DFT results

When orthorhombic CrFePtNi [Pmm2] (+0.75% (100) biaxial strain) is calculated with r²SCAN, the lattice parameter along the a axis is 2.694 Å, the b lattice parameter is 3.644 Å, the c lattice constant is 5.303 Å, the D_calc is 11.54 g/cc, the average nearest-neighbour interatomic distance is 2.529 Å and the minimum first-shell coordination distance d_min of Fe is 2.460 Å.